Calculated properties

We ran HSE06 on an Ag$_\text{Al}$ center in α-Al$_{2}$O$_{3}$ [R$\bar{3}$c] (charge state -1, total spin 1/2, approximate point group C1) and found that its sum of Ag atomic spin populations is 0.54 electrons, its sum of Al atomic spin populations is 0.00 electrons and its sum of O atomic spin populations is 0.46 electrons.
We ran r²SCAN on HSE06 geometries on the (Ca$_\text{Ga}$–N$_\text{O}$) defect complex in β-Ga$_{2}$O$_{3}$ (charge +3, spin 1/2, on the O site with 3 Ga at a mean 1.91 Å and the Ga site with 6 O at a mean 2.00 Å, about C1 symmetry, nucleus: Ga with 3 O at 1.78 to 1.79 Å and 1 N at 2.24 Å, 2.24 Å from the atom with the most spin) (remark: the isotropic part lacks core polarization; in a test radical the isotropic part was over 25% off the all-electron value) and found that its A$_{iso}$(⁶⁹Ga) is -27.1 MHz and its dipolar hyperfine coupling T(⁶⁹Ga) (A∥ = A$_{iso}$ + 2T) is 2.89 MHz.
When an O atom (bonded to 2 In and 1 Ga at 1.81 to 2.16 Å) in amorphous In-Ga-Zn oxide (In:Ga:Zn = 5:1:3) (defect-free, quenched sample 5) is calculated with r²SCAN with semicore states (remark: such values missed their lab check; a learned potential made the glass), the ¹⁷O quadrupole coupling C_Q (eQV_zz/h) is 5.29 MHz.
When GaSb [F$\bar{4}$3m] ((111) equi-biaxial tensile straining with free Poisson relaxation perpendicular to the plane) is calculated with r²SCAN, the E$_{strain}$ at 12% biaxial strain is 232.6 meV atom⁻¹, the E$_{strain}$ at 14% biaxial strain is 299.5 meV atom⁻¹, the E$_{strain}$ at 16% biaxial strain is 370.4 meV atom⁻¹, the E$_{strain}$ at 18% biaxial strain is 443.8 meV atom⁻¹, the E$_{strain}$ at 20% biaxial strain is 518.5 meV atom⁻¹ and the E$_{strain}$ at 22% biaxial strain is 594.1 meV atom⁻¹.